Computed values

When FeP4 (P21/c) is measured, the band gap is 0.32 eV (monoclinic, 300 K, thermal gap, twice the resistivity activation energy, resistivity vs temperature). Calculations on α-FeP4 with PBE+D3 yield a calculated Eg^dir of 0.97 eV.